Computed values

gold silver indium antimonide Au$_3$AgIn$_3$Sb$_2$ (C222, #21); DFT (r2SCAN); E$_f$: -0.12 eV atom⁻¹
molybdenum platinum boride Mo$_3$PtB$_4$ (Pmmm, #47); RPA@r2SCAN; E$_f$: -0.35 eV atom⁻¹